Calculated properties

At the GGA-PBEsol level, ordered ThAs$_{0.5}$P$_{0.5}$ (P4/mmm) shows a transverse elastic wave velocity in the polycrystal of 2.155 km/s and an elastic Debye temperature θ$_D$ of 254.2 K. According to MACE-MPA-0 (machine-learned potential), FeW3 (Fm-3m) has a transverse elastic wave velocity in the polycrystal of 2.431 km/s and an elastic Debye temperature θ$_D$ of 329.4 K.